Calculated properties

Within rVV10, monoclinic SnFBr (C2/m, No. 12) is found to have a unit-cell parameter a of 5.902 Å, a cell parameter along the b axis of 5.899 Å, a length of lattice vector c of 7.810 Å, a density of 5.317 g/cm3 and a conventional-cell β of 91.16 deg.
Within r2SCAN+D3(BJ), LaPtBr (P-3m1) is found to have a unit-cell parameter a of 4.322 Å, a length of lattice vector c of 10.87 Å, a density of 7.819 g/cm3, a ⟨d_NN⟩ of 2.916 Å and an average distance from Br to its 3 nearest neighbors of 3.119 Å.
Within r2SCAN+D3(BJ), orthorhombic ordered Ta₃Te₁.₅S₀.₅ (Amm2, No. 38) is found to have a unit-cell parameter a of 4.822 Å, a cell parameter along the b axis of 4.826 Å, a length of lattice vector c of 18.36 Å, a density of 11.66 g/cm3, a ⟨d_NN⟩ of 2.743 Å and a distance from sulfur to the closest atom in its first coordination shell of 2.558 Å.
rhombohedral NaS (R3m, No. 160) was studied in HSE06, where its unit-cell parameter a equals 4.440 Å, its length of lattice vector c equals 16.00 Å, its density equals 2.008 g/cm3 and its ⟨d_NN⟩ equals 2.488 Å. In the lab, NaS (α, Na2O2 type, P-62m) shows a density of 2.01 g/cm³.
Within r²SCAN, rhombohedral ordered AlP₀.₈Sb₀.₂ (R3m, No. 160) ((0001)-plane biaxial strain: +1%) is found to have a unit-cell parameter a of 4.002 Å, a length of lattice vector c of 48.52 Å, a density of 2.817 g/cm3, a ⟨d_NN⟩ of 2.396 Å, a distance from antimony to the closest atom in its first coordination shell of 2.562 Å and a maximum first-shell Sb–neighbour separation r_max of 2.653 Å.
rhombohedral Ti₃Mo₂Si₂C₇ (R3m, No. 160) was studied in r²SCAN, where its unit-cell parameter a equals 3.213 Å, its length of lattice vector c equals 57.39 Å, its density equals 4.619 g/cm3 and its ⟨d_NN⟩ equals 1.964 Å.
Within PBEsol, rhombohedral LaScO₂ (R3̄m, No. 166) (at a pressure of 12 GPa) is found to have a unit-cell parameter a of 3.657 Å, a length of lattice vector c of 17.94 Å, a density of 5.173 g/cm3, a ⟨d_NN⟩ of 2.045 Å and an average distance from the La site to its 6 nearest neighbors of 2.358 Å.
Within r²SCAN, orthorhombic BaPb₂F₆ (Immm, No. 71) (at a pressure of 10 GPa) is found to have a unit-cell parameter a of 4.112 Å, a cell parameter along the b axis of 5.802 Å, a length of lattice vector c of 12.25 Å, a density of 7.564 g/cm3, a ⟨d_NN⟩ of 2.482 Å and a distance from lead to the closest atom in its first coordination shell of 2.470 Å.
L12 ZrAl₃ (Pm3̄m, No. 221) (at a pressure of 3 GPa) was studied in r²SCAN, where its unit-cell parameter a equals 4.050 Å, its density equals 4.303 g/cm3, its ⟨d_NN⟩ equals 2.864 Å, its distance from zirconium to the closest atom in its first coordination shell equals 2.864 Å, its maximum first-shell Zr–neighbour separation r_max equals 2.864 Å and its ΔV/V equals -2.532 %. When ZrAl3 (tetragonal, I4/mmm) at ambient pressure is measured, the density is 4.1 g/cm³. When ZrAl3 (L1_2, Pm-3m) at ambient pressure is measured, a = 4.073 Å.
Within HSE06+D3, rhombohedral HfS₂ (R3̄m, No. 166) (at a pressure of 1 GPa) is found to have a unit-cell parameter a of 3.603 Å, a length of lattice vector c of 17.84 Å, a density of 6.027 g/cm3, a ⟨d_NN⟩ of 2.526 Å, a distance from hafnium to the closest atom in its first coordination shell of 2.526 Å and a maximum first-shell Hf–neighbour separation r_max of 2.526 Å. Experimentally, HfS2 (hexagonal, P-3m1) at ambient pressure has a density of 6.03 g/cm³ (theoretical density).
Within r²SCAN, monoclinic Sc₂GaAlN₄ (C2/m, No. 12) (at a pressure of 8 GPa) is found to have a unit-cell parameter a of 9.932 Å, a cell parameter along the b axis of 3.047 Å, a length of lattice vector c of 5.278 Å, a density of 5.128 g/cm3, a ⟨d_NN⟩ of 2.104 Å and a distance from gallium to the closest atom in its first coordination shell of 2.121 Å.
Within r²SCAN, tetragonal ordered HgS₀.₅Te₀.₅ (P4̄m2, No. 115) ((001)-plane biaxial strain: +1%) is found to have a unit-cell parameter a of 4.478 Å, a length of lattice vector c of 6.132 Å, a density of 7.575 g/cm3, a ⟨d_NN⟩ of 2.669 Å, a distance from mercury to the closest atom in its first coordination shell of 2.621 Å and a maximum first-shell Hg–neighbour separation r_max of 2.813 Å.